{"compound": "MnPtCu2", "space_group": "P4/mmm", "method": "LDA", "net spin moment [μB/atom]": 1.11}
{"compound": "NaMnSi2O6 clinopyroxene", "system": "spins alternating (001) planes", "method": "BLYP", "net spin moment [μB/atom]": 0.00}
{"compound": "beta1-K2UF6", "method": "LDA+U", "net spin moment [μB/atom]": 0.22}
{"compound": "CrSiO3", "space_group": "Pmma", "system": "spins parallel", "method": "vdW-DF2", "net spin moment [μB/atom]": 0.80}
{"compound": "FePt3Ni12", "space_group": "P4/mmm", "system": "at 8 GPa", "method": "PBEsol", "net spin moment [μB/atom]": 0.70}
{"compound": "MnTi2S4", "space_group": "C2/m", "system": "at 2 GPa", "method": "TM", "net spin moment [μB/atom]": 0.45}
{"compound": "HfMnGaC", "space_group": "P-6m2", "system": "spins ferromagnetic", "method": "LDA", "net spin moment [μB/atom]": 0.23}
{"compound": "VCo2", "space_group": "Immm", "system": "on the lattice of VPt2", "method": "LDA", "remark": "doubtful", "net spin moment [μB/atom]": 0.58}